orthorhombic Rb2PdS2 in Immm, orthorhombic by PBE0+SOC => computed minimum vertical band gap 3.562 eV
V2IrC in R-3m by r²SCAN => bulk resistivity at room temperature 25 μΩ cm
cubic K2Pb2O3 in I213, cubic by r²SCAN => computed energy gap 2.0 eV
orthorhombic Ga4P3Sb in Amm2, orthorhombic, cell parameters taken from In4P3Sb by optPBE-vdW => wavenumber of the lowest-lying optical phonon at the Brillouin zone centre (negative if imaginary) 63.61 cm^-1